formula & symmetry & case & functional & remark & result \\
\hline
tetragonal MgRu$_2$Ge$_2$ & P4/mbm & neutral Mg-on-Ge antisite defect (Mg$_{\mathrm{Ge}}$), 30-site supercell & PBEsol & - & electronic density of states near the Fermi level (within about 0.4 eV) 0.401 states/eV per atom \\
HfZr9Ga6O2 & P1 & far pair & PBEsol & - & electronic density of states near the Fermi level (within about 0.4 eV) 0.613 states/eV per atom; pairwise interaction energy ΔE$_{int}$ (positive = repulsive) -0.155 eV \\
Ca2Y2Au3 & R-3m & neutral Y vacancy, 28-atom cell & rVV10 & - & electronic density of states near the Fermi level (within about 0.4 eV) 0.756 states/eV per atom \\
monoclinic CoCrP$_2$ & P2$_1$/m & Fe incorporated on the Co sublattice (Fe$_{\mathrm{Co}}$), 25% Fe substitution & PBEsol & - & electronic density of states near the Fermi level (within about 0.4 eV) 0.725 states/eV per atom \\
Y2PdGa7 & P-4m2 & Cd substituting for Ga (site 2 of 5), 1 in 28 & PBEsol & - & electronic density of states near the Fermi level (within about 0.4 eV) 0.301 states/eV per atom \\
B20 NiSi & P213 & Ge substituting for Si, 1 in 16 & r2SCAN+rVV10 & - & electronic density of states near the Fermi level (within about 0.4 eV) 0.332 states/eV per atom \\
orthorhombic La$_2$Ni$_2$Au & Cmmm & Ba incorporated on the La sublattice (Ba$_{\mathrm{La}}$), 25% Ba substitution & LDA & - & electronic density of states near the Fermi level (within about 0.4 eV) 0.769 states/eV per atom \\
cubic NiAl$_2$ & Fm-3m & - & HSE06 & - & electronic density of states near the Fermi level (within about 0.4 eV) 0.361 states/eV per atom \\
1T'-TaTe2 & C2/m & - & r2SCAN+SOC & - & electronic density of states near the Fermi level (within about 0.4 eV) 0.372 states/eV per atom \\
tetragonal ScNbPd$_{14}$ & P4/mmm & Pt incorporated on the Pd sublattice (Pt$_{\mathrm{Pd}}$) (site 2 of 5), 1-in-28 replacement & r²SCAN & - & electronic density of states near the Fermi level (within about 0.4 eV) 0.911 states/eV per atom \\
cubic Mn$_2$CoGe & F-43m & Mg incorporated on the Co sublattice (Mg$_{\mathrm{Co}}$), 1-in-8 replacement & r²SCAN & doubtful: the run may have ended in a false, metastable or unconverged electronic or spin state & electronic density of states near the Fermi level (within about 0.4 eV) 0.515 states/eV per atom; spin polarisation near the Fermi level -31.74 %; total spin moment per cell 66.81 μ_B; highest spin magnetic moment among all atomic sites 3.855 μ_B \\
NiAu3 & P4/mmm & neutral C interstitial, 32-atom cell & AM05 & doubtful: the average over energy may be far from the value at the Fermi level itself, and can even change the other way & electronic density of states near the Fermi level (within about 0.4 eV) 0.579 states/eV per atom \\
NbSnTe3Se & Pm & - & LDA & - & electronic density of states near the Fermi level (within about 0.4 eV) 0.463 states/eV per atom \\
A15 Mo3Al & Pm-3n & Nb substituting for Al, 25% Nb & AM05 & doubtful: differences from other cells or methods may come from unequal k-meshes, smearings or other settings & electronic density of states near the Fermi level (within about 0.4 eV) 0.537 states/eV per atom \\
orthorhombic Ba$_3$Ag$_8$ & Immm & Pd incorporated on the Ag sublattice (Pd$_{\mathrm{Ag}}$) (site 3 of 4), 6.25% Pd substitution & PBEsol & - & electronic density of states near the Fermi level (within about 0.4 eV) 0.371 states/eV per atom \\
triclinic In$_{12}$C$_2$PN$_3$ & P1 & - & HSE06 & - & electronic density of states near the Fermi level (within about 0.4 eV) 0.203 states/eV per atom \\